Calculated properties

Crystal  System  Functional  Remark  Result
α-cristobalite SiO2(101) with 4.9 single silanols per nm²  C atom (in C2H4O; bonded to H, O and C, and to O of the surface) of reacted MeCHO (turned into C2H5O2 (with OH from the slab, on Si)), coverage 0.61 per nm²  r2SCAN ΔSCF on r2SCAN+rVV10 geometries  not checked against measurements; other products may be lower  core-level C 1s binding-energy shift (relative to C bonded to H, O and C in gaseous MeCHO) -0.17 eV; initial-state part of the C 1s shift (relative to C bonded to H, O and C in gaseous MeCHO) 1.09 eV; final-state (screening) part of the C 1s shift (relative to C bonded to H, O and C in gaseous MeCHO) -1.26 eV
low-density amorphous InGaZnO4 (4.75 g/cm³)  In atom (with a share of the trapped electrons; neighbours O at 2.14, 2.16 and 2.19 Å; nearest metal Zn at 2.57 Å; 2.28 Å from the defect) at an O vacancy (charge 0; the missing O was bonded to 1 In, 1 Ga and 2 Zn; nearest metals Zn at 2.1 Å, Ga at 2.2 Å, In at 2.3 Å, Zn at 2.4 Å and Zn at 3.0 Å)  LAK ΔSCF on r2SCAN geometries  not checked against measurements; a learned potential made the glass  XPS chemical shift ΔE_b of the In 3d level relative to its mean in the defect-free film -0.57 eV